At the SOGGA11 level, Al2As6BGa2In (space group Cm) shows a V/N of 22.0 Å³/atom.

At the PET-MAD-S 1.6 (machine-learned potential) level, Ga2Pd2YZn (space group P-3m1) shows a V/N of 17.5 Å³/atom.

According to MACE-MPA-0 (machine-learned potential), Ge3Ir8Si (space group Pm) has a V/N of 14.2 Å³/atom.

According to r2SCAN, K5LiSb2 (space group R-3m) has a V/N of 37.9 Å³/atom.

At the r2SCAN level, Au3Ba2In9Sr (space group Fmm2) shows a V/N of 27.4 Å³/atom.

According to PBEsol, Ga3Y4Zn (space group Imm2) has a V/N of 23.1 Å³/atom.

At the PET-OMat-S (machine-learned potential) level, EuMg2Si2 (space group Fmmm) shows a V/N of 21.7 Å³/atom.

According to PBEsol, Bi3Pu4Sb (space group Pm-3m) has a V/N of 30.8 Å³/atom.